{"compound": "CsCuIn2S4", "space_group": "P-4m2", "method": "r2SCAN+rVV10", "calculated bandgap energy [eV]": 0.7}
{"compound": "NaH2Se(SeH)", "space_group": "P2_1", "method": "rev-vdW-DF2", "calculated bandgap energy [eV]": 2.2}
{"compound": "ZnGaON", "space_group": "P3m1", "method": "r2SCAN", "calculated bandgap energy [eV]": 1.7}
{"compound": "SrLaCu2Sb2", "space_group": "P-3m1", "method": "r2SCAN", "calculated bandgap energy [eV]": 0.0}